Simulation summary

Q: What does HSE06 give for Sc6AsN5 (P31m) (+1% biaxial strain in the (0001) plane, other dimensions held)?
A: The theoretical band gap is 2.74 eV.